First-principles data

Crystal & Space group & Case & Functional & Calculated band gap [eV] & measured \\
\hline
NbNiSi (niobium nickel silicide) & #216 & at the lattice parameters of MoNiSi & DFT (PBEsol) & 0.00 & - \\
cadmium sulfide & #186 & +1.5% equibiaxial strain in (10$\bar{1}$0), other strain components zero & HSE06@PBE & 1.94 & unstrained CdS (wurtzite, zincblende): band gap = 2.42 eV (300 K, direct) \\